{"compound": "lanthanum iridium germanide (LaIr4Ge6)", "system": "(001)-oriented slab, ca. 9 Å thick, in the ordered crystal's own setting, outermost Ge sites occupied by Si", "method": "rev-vdW-DF2", "workfunction [eV]": 5.09}
{"compound": "BaZnAl3", "space_group": "I-4m2", "system": "(100) surface, 11.2 Å film", "method": "DFT-r2SCAN", "workfunction [eV]": 3.48}
{"compound": "zirconium telluride (Zr3Te)", "space_group": "P4/mmm", "system": "(110) face, film 5.2 angstroms in thickness", "method": "r2SCAN+D3(BJ)-ATM", "workfunction [eV]": 3.69}
{"compound": "Pd2AuAg2In2 intermetallic", "space_group": "C2/m", "system": "(100) face, film 4.6 angstroms in thickness", "method": "DFT-r2SCAN", "remark": "doubtful", "workfunction [eV]": 4.23}
{"compound": "Pt2Ag3 intermetallic", "space_group": "R-3m", "system": "(10-11) face, film 7.2 angstroms in thickness", "method": "DFT-PBEsol", "workfunction [eV]": 4.88}
{"compound": "Mo2S2SeTe", "system": "point defect As_S (site 2 of 2) in a sheet, 8.33% As-doped", "method": "DFT-PBEsol", "remark": "doubtful", "workfunction [eV]": 5.02}
{"compound": "platinum telluride (Pt3Te8)", "space_group": "R-3", "system": "(0001) face, film 7.2 angstroms in thickness", "method": "r2SCAN+SOC", "workfunction [eV]": 4.75}
{"compound": "MoPt2Si2Ge", "space_group": "Pmc21", "system": "(010) face, film 9.3 angstroms in thickness", "method": "TM", "workfunction [eV]": 4.19}